* cubic silicon (Fd$\bar{3}$m, No. 227), Si-site C impurity at the Frank partial bounding an extrinsic stacking fault, Burgers vector 1/3⟨111⟩, line along ⟨110⟩, fault plane (111), core structure: 5/7 ring, with every atom fourfold, one defect per 15.4 Å of line: HSE06 on r2SCAN geometries (remark: the same calculation in r2SCAN missed its lab check) binding energy to the dislocation in charge state 0 (positive = attractive) 1.69 eV
* the gas-phase reaction BH2(NHMe) → BH3 + HN=CH2: ωB97M-V//PBE0-D3(BJ) (remark: not checked against measurements; the saddle lies below the separated products) enthalpy of activation at 298 K (one step) 236.8 kJ/mol, Gibbs activation energy of the one-step reaction at 298 K and 1 bar 237 kJ/mol, Gibbs activation energy of the one-step reaction at 500 K and 1 bar 237 kJ/mol, Gibbs activation energy of the one-step reaction at 700 K and 1 bar 237 kJ/mol
* Zr3O (R-3c), r2SCAN structure: LAK + Boltzmann transport with a constant relaxation time (remark: the same calculation in r2SCAN missed its lab check on Hall coefficients for a constant mean free path; a component's sign depends on the scattering that is assumed; so anisotropic that a polycrystal's value can lie far from the mean) ordinary low-field Hall coefficient R$_{H}$ for B ∥ a at 295 K (negative for electrons) -9.59 ×10⁻¹⁰ m³/C, normal Hall coefficient at 295 K in a weak magnetic field parallel to c (negative for n-type conduction) -12.0 ×10⁻¹⁰ m³/C, directionally averaged low-field Hall coefficient R$_{0}$ at T = 295 K -10.4 ×10⁻¹⁰ m³/C
* Al_i diffusion along the Σ3 (111)[1$\bar{1}$0] symmetric tilt boundary in NiAl (CsCl type): r²SCAN (remark: not checked against measurements; the defect's lowest form includes an antisite, and might come apart) E$_{seg}$ relative to the same defect in bulk NiAl (negative = bound) -4.22 eV
* amorphous Ga-Zn oxide (Ga:Zn = 1:5), O atom (bonded to 4 Zn at 1.92 to 2.15 Å), defect-free, quenched sample 1: r²SCAN (remark: such values missed their lab check; a learned potential made the glass) ¹⁷O quadrupole coupling constant (C_Q) 2.85 MHz, asymmetry parameter η of the electric field gradient tensor 0.58
* gas-phase reaction Ga(OiPr) → GaH + Me2CO: ωB97M(2)//PBE0-D3(BJ) (remark: not checked against measurements) ΔH(298 K) of reaction 183.8 kJ/mol
* tetragonal Hf$_{4}$CuP (P4/mcc, No. 124), r2SCAN-optimized geometry: PBEsol + Boltzmann transport with a constant mean free path (remark: not checked against measurements) [ρ(B) − ρ(0)]/ρ(0) (orbital, B ⊥ J, mean of three axes, Bλ = 100 T nm) 5.5 %, [ρ(B) − ρ(0)]/ρ(0) (orbital, B ⊥ J, mean of three axes, Bλ = 1000 T nm) 110 %, longitudinal orbital MR ratio [ρ(B) − ρ(0)]/ρ(0) at Bℓ = 100 T nm, three-axis mean 2.8 %, longitudinal orbital MR ratio [ρ(B) − ρ(0)]/ρ(0) at Bℓ = 1000 T nm, three-axis mean 33 %
* aqueous cleavage of the Si-O bond of Si(CH2Cl)(OH)2-OSiH3 (a cluster model of a low-k film or a silane's monolayer) by HF, microsolvated by 3 extra waters, 1 mol/L etchant, associative route: ωB97M-V/SMD//B3LYP-D4 (remark: this method missed its lab check; in ωB97M-V/SMD it lies below a neighboring minimum, so is no barrier from that side) G$_{rel}$ of the 2nd TS (H transfer, 25 °C, reference: reactants at infinite separation) 42.6 kJ/mol, Gibbs energy ΔG of the Si–O bond-breaking transition state TS3 at 25 °C referenced to infinitely separated reactants 40.1 kJ/mol
* adsorbed WCl$_{2}$ on Si-terminated tetragonal WSi$_{2}$(112): RPBE//rev-vdW-DF2 (remark: the same calculation in rev-vdW-DF2 missed its lab check) energy of formation from W(s), HCl(g) and H$_{2}$(g) -1.71 eV
* gas-phase dissociative ionization e⁻ + PCl2(NHtBu) → PCl(NHtBu)⁺ + Cl + 2 e⁻: ωB97M-V//ωB97X-D3(BJ) (remark: not checked against measurements) thermodynamic threshold (T = 0 K) 10.02 eV
* gas-phase reaction BH2N(C(CH3)(NCH3))(CH3) → CH3NC(CH3)NCH2 + BH3: PBE0-D3(BJ) (remark: the same calculation in ωB97M-V missed its lab check on main-group barriers; the saddle lies below the separated products) activation enthalpy at 298 K (one step) 144.4 kJ/mol, single-step activation entropy at 298 K and 1 bar -28 J/(mol K)
* the Σ11 (332)[1-10] symmetric tilt grain boundary in diamond-cubic Ge: r²SCAN (remark: not checked against measurements) bulk W$_{sep}$ on the GB planes 2.49 J/m2
* amorphous InGaZnO$_{4}$ with a low mass density of 5.24 g cm⁻³, In atom (bonded to 5 O; 3.74 Å from the defect) at an O vacancy holding two H (charge +2; as one H on metal and a hydroxyl; the missing O was bonded to 2 Ga and 1 Zn; nearest metals Ga at 1.7 Å, Ga at 1.9 Å, In at 4.0 Å, Ga at 4.0 Å and Zn at 4.2 Å): r²SCAN (remark: such values missed their lab check, which had only other elements; a learned potential made the glass) QCC C_Q for In-115 141 MHz, asymmetry parameter η of the electric field gradient tensor 0.22
* a-SiO$_{2}$ (4.1 OH/nm²), reaction O-H* + Hf(NEtMe)4 → O-Hf(NEtMe)3* + HNEtMe (Hf(NEtMe)4 = tetrakis(ethylmethylamido)hafnium) at a full inhibitor layer of trimethoxy(propyl)silane (bound by Si(nPr)(OMe)3 + H* → SiC5H13O2* + CH4O; 2.8 per nm²), less one molecule per cell,, 1.45 nm² slab cell, gas phase at 10 Pa: transition-state theory on r2SCAN+rVV10 (remark: not checked against measurements; crowded by its periodic images; from a constrained structure, not a true saddle; one patch of a glass that a learned potential made; the slab has a lower form; with estimated vibrations) log10(r$_{net}$ / s⁻¹) per site at 150 °C, competing reactions neglected 2.5, log10(r$_{net}$ / s⁻¹) per site at 250 °C, competing reactions neglected 0.5, log10(r$_{net}$ / s⁻¹) per site at 350 °C, competing reactions neglected -0.9
* reaction AlH2(N(CH3)3)* → AlH2* + N(CH3)3* on Al-terminated θ-CuAl2(001): rev-vdW-DF2 (remark: this method missed its lab check) barrier height from the adsorbed reactant to the transition state 0.79 eV
* P21/c monoclinic phase of HfO$_{2}$ with Ca dopants at 3.12% of cation sites and charge-neutralizing O vacancies at 1.56% of sites, on a (001) polar-phase template at 0% epitaxial strain, in its own energetically favored orientation, one Hf$_{31}$CaO$_{63}$ quasirandom configuration: HSE06 on r2SCAN+rVV10 geometries (remark: not checked against measurements) total energy difference with respect to the Pca2_1 ferroelectric film -51.6 meV per formula unit